Simulation summary

## Li3Nb6O11 [No. 164]
r2SCAN results
incompressibility: 124 GPa

## ScMo3O6 [Ia-3]
r²SCAN+U results
incompressibility: 181 GPa

## Co2Pd5AlS2 [No. 139]
r2SCAN results
incompressibility: 149 GPa

## LiInSe2 [No. 26]
r²SCAN+rVV10 results
incompressibility: 36 GPa

## La2NiCoO6 [No. 148]
r2SCAN results
incompressibility: 184 GPa

## LiGa2SbSe2 [No. 119]
r²SCAN+rVV10 results
incompressibility: 44 GPa

## CdMn4O5 [No. 82]
r²SCAN+U results
incompressibility: 117 GPa

## Y4Mn3Co3Al2 [No. 187]
r2SCAN results
incompressibility: 74 GPa